Computed values

formula  space group  system  functional  remark  result  experiment
Th2Al2C3  Pnnm  -  DFT-PBEsol  -  average DOS within approximately ±0.4 eV of the Fermi level 0.190 states/eV per atom  -
SrRhPdP2  I-4m2  (100) surface, 8.3 Å film  OFR2  -  average DOS within approximately ±0.2 eV of the Fermi level 0.488 states/eV per atom  -
Cu2HgSiSSe3  Cm  (010) surface, 12.0 Å film  DFT-PBEsol  -  E_vac − E_CBM 4.74 eV  -
TaMoS4  P1  neutral V_S (site 4 of 4), 36-atom cell  r2SCAN+D3(BJ)  -  average DOS within approximately ±0.4 eV of the Fermi level 0.359 states/eV per atom  -
YCo2Ni2Sn6  Fmm2  -  DFT-r2SCAN  -  volumetric mass density 8.213 g cm⁻³; average nearest-neighbor distance 2.566 Å; a 9.447 Å; unit-cell parameter b 9.468 Å; length of lattice vector c 9.371 Å; average distance d_avg from Co to the 8 nearest atoms 2.617 Å  -
YNbO4  P2/c  (010) surface, 5.4 Å film  DFT-HSE06  -  computed band gap 5.60 eV  bulk YNbO4 (C2/c): optical gap 4.3 eV (luminescence excitation spectrum)
ZrSn3S7Se  Pm  -  HSE06+D3(BJ)  -  computed largest energy gap near the Fermi level 1.135 eV; computed highest occupied to lowest unoccupied eigenvalue gap 1.135 eV  -
MgYAg  P-62m  -  WC  -  average DOS within approximately ±0.4 eV of the Fermi level 0.865 states/eV per atom  -
Ge3Si2C  P3m1  (11-20) surface, 9.3 Å film  PET-OMAD-S (machine-learned potential)  -  surface formation energy 0.91 J/m^2  -
ZnS  C222  -  DD-r2SCANH  -  computed band gap 2.90 eV  ZnS (cubic, F-43m): band gap 3.8 eV (single crystal)
BaIr4Si4  I4/m  (001) surface, 8.2 Å film  r2SCAN+SOC  -  computed band gap 0.00 eV  -
CaCoGa4  Cmcm  Ge_Ga (4-fold site), 12.5% Ge  vdW-DF  -  average DOS within approximately ±0.4 eV of the Fermi level 0.544 states/eV per atom  -
Cd5OS4  I-4m2  (100) surface, 4.1 Å film  DFT-HSE06  doubtful: the cells may differ in a second way, such as a distortion that only some of them made, so their differences needn't come from the stated change  slab thickness d between the centres of the outermost atoms 7.188 Å  -
Ag2AlBSe4  I-4  (100) surface, 5.8 Å film  DFT-PBEsol  -  average nearest-neighbor distance 2.176 Å; slab thickness d between the centres of the outermost atoms 7.144 Å; closest atom–atom distance 1.873 Å  -
CoCu3Al5  I-4m2  (100) surface, 4.0 Å film  PET-OMat-S (machine-learned potential)  -  surface formation energy 0.94 J/m^2  -
Mg3Cd3S4Te2  Pm  -  DFT-HSE06  -  computed largest energy gap near the Fermi level 1.829 eV; computed highest occupied to lowest unoccupied eigenvalue gap 1.829 eV  -